Calculated properties

Crystal & Symmetry & Theory & Volume [Å³ per atom] \\
\hline
Ba$_2$AuAs & Cmcm & r²SCAN & 33.9 \\